First-principles data

crystal, system, method, remark, activation barrier [eV], reverse barrier (from the adsorbed products) [eV]
"Si(100)(2×1)-Cl, one Cl atop each dimer atom", "etch step (*Si)2GeCl2 → the surface without it + GeCl2(g) (GeCl2 leaving; once the site has reacted with 1 Cl2; Ge in place of the reacting Si atom), 1.18 nm² surface cell", r2SCAN+rVV10, this method missed its lab check on barriers; includes the strain of a crowded layer, 1.10, 0.70
amorphous SiO2 with 4.1 OH per nm², "reaction O-H* + O-Si(OEt)3* → (O)2Si(OEt)2* + EtOH (later ligand exchange; following O-H* + Si(OEt)4 → O-Si(OEt)3* + EtOH; the grafted Si is bonded to one O of the surface), 1.45 nm² cell", ωB97M-V//r2SCAN+rVV10 with a CCSD(T) cluster correction, r2SCAN+rVV10 missed its lab check on barriers; one patch of a glass that a learned potential made, 1.41, 0.90